Compound	Space group	Functional	RPA energy gain of ferromagnetic over antiparallel alignment [meV per magnetic atom]
CaVO₂	R-3m	the RPA on the spins' coupling (on r2SCAN+U's orbitals)	-124